When the gas-phase dissociative electron attachment e⁻ + 2-C4F6 → CF3CC + CF3⁻ (parent molecule: hexafluoro-2-butyne) is calculated with PBE0-D3(BJ)//ωB97X-D3(BJ) (remark: not checked against measurements), the thermochemical onset at 0 K is 3.78 eV.

We ran RPBE on the Sigma 25 (534)[112̄] symmetric tilt CSL boundary in Mo (BCC) (remark: the same calculation in r2SCAN missed its lab check) and found that its γ_GB is 1.726 J/m².

We ran ωB97X-D3(BJ) on gaseous SnF2(OH)⁺ (singlet, cation of: difluoro(hydroxo)tin) and found that its Hirshfeld partial charge on tin is 1.31 e, its Hirshfeld charge on each F atom is -0.15 e and its Hirshfeld (stockholder) charge of coordinated OH is 0.01 e.

When C on Si's site next to C on Si's site in β-Si3N4 in P63/m (charge -1, spin 1/2, about C1 symmetry, nucleus: Si with 4 N at 1.73 to 1.78 Å, 2.99 Å from the atom with the most spin) is calculated with r²SCAN on HSE06 geometries (remark: this charge is never the stable one; the isotropic part lacks core polarization), the ²⁹Si Fermi contact term is -43.1 MHz and the silicon-29 dipolar hyperfine coupling constant (A∥ − A_iso)/2 is -2.73 MHz.

We ran RPBE//r²SCAN+rVV10 on the removal of one surface atom as SiF4(g) on F-covered Si(100) at 6.8 F atoms/nm², starting from the clean p(2×2) buckled-dimer surface (lateral cell area of 1.18 nm²) (remark: not checked against measurements; an upper bound) and found that its removal energy of the most easily removed site found, with surface species providing any ligands is 3.32 eV.

We ran rev-vdW-DF2 on C₂H₆(a) → C₂H₅(a) + H(a) on the Cu(111) facet (remark: this method missed its lab check) and found that its barrier height from the adsorbed reactant to the transition state is 1.45 eV and its energy of the activated complex relative to the reactant in the gas phase is 1.24 eV.

When interstitial F in a non-crystalline In-Ga-Zn mixed oxide (In:Ga:Zn = 1:1:4 by moles of metal) (fluoride site in the -1 state, F–cation distances 2.05 Å (Ga) and 2.22 Å (In), E_F at the CB edge, ref. ½F₂) is calculated with DD-PBE0 (remark: a learned potential made the glass; not checked against measurements; one site in one model; includes a lasting rearrangement of the glass), the energy required to form the defect in charge state -1 is -3.61 eV.

We ran r²SCAN molecular dynamics on one impact of a neutral 14.3 eV Xe atom on clean Pt(111) (incidence angle 45° from the surface normal, impact parameters 1.08 and 1.87 Å to two top-layer Pt atoms, slab at 0 K, depth measured from the topmost host atom, positive inward) (remark: one trajectory, not a mean) and found that its total kinetic energy of the slab atoms after 1.3 fs is 0.00 eV, its total kinetic energy of the slab atoms after 16.5 fs is 0.00 eV, its total kinetic energy of the slab atoms after 30.6 fs is 0.00 eV, its total kinetic energy of the slab atoms after 44.8 fs is 0.00 eV, its total kinetic energy of the slab atoms after 59 fs is 0.01 eV and its total kinetic energy of the slab atoms after 73.9 fs is 0.12 eV.